DFT results

At the optB88-vdW level, rhombohedral Ca2RhPt3 intermetallic (space group No. 166) (remark: without LO-TO splitting) shows a highest Γ-point phonon frequency of 233 cm⁻¹. According to PBEsol, cubic MgTiRhIn intermetallic (space group No. 216) has a hole eff. mass (directional harmonic avg.) of 0.938 m₀, a Hill-averaged shear modulus G_H of 38.33 GPa, a Young's modulus E in the Hill approximation of 104.7 GPa, a stiffness matrix element C11 of 150.5 GPa and a stiffness matrix element C12 of 119.7 GPa. According to SG4, GeSi3 (space group R-3) (-0.5% uniaxial strain along [0001]) has a N(E) within ~0.2 eV of E_F of 0.151 states/eV per atom, a strain energy of 0.231 meV/atom and a uniaxial stress (+ tensile, − compressive) of -0.714 GPa. At the optB88-vdW level, hcp titanium (+4.5% shear deformation between [11-20] and [1-100]) (remark: doubtful: differences from other cells or methods may come from unequal k-meshes, smearings or other settings; without LO-TO splitting) shows a highest Γ-point phonon frequency of 178 cm⁻¹. According to LDA, orthorhombic AuCu2Al intermetallic (space group No. 47) (using the AuCu2Zn cell parameters) has a N(E) within ~0.2 eV of E_F of 0.303 states/eV per atom and an average band velocity magnitude at E_F of 9.554 10⁵ m/s. According to r²SCAN, NbRh3 (space group Pm-3m) (+3% biaxial strain in the (110) plane, other dimensions held) (remark: without LO-TO splitting) has a highest Γ-point phonon frequency of 208 cm⁻¹. At the HSE06 level, tetragonal Zr2TiAu intermetallic (space group No. 123) shows a N(E) within ~0.2 eV of E_F of 0.630 states/eV per atom and an average band velocity magnitude at E_F of 2.995 10⁵ m/s. According to HSE06, wurtzite BeTe (space group P63mc) (at 1 GPa) has a V/N of 22 Å^3/atom. At the HSE06 level, trigonal F1 Ru1 S1 (space group No. 156) (remark: doubtful) shows a theoretical band gap of 0.3 eV. According to LDA, W3Ga (space group Pm-3n) has a V/N of 15 Å^3/atom. At the HSE06 level, trigonal lithium lutetium silver phosphide (LiLuAg2P2) (space group No. 164) (using the LiLaAg2P2 cell parameters) shows a theoretical E_g^dir of 0.924 eV. According to r²SCAN, Ta3NbW2Cu2 (space group Pmm2) has a V/N of 16 Å^3/atom.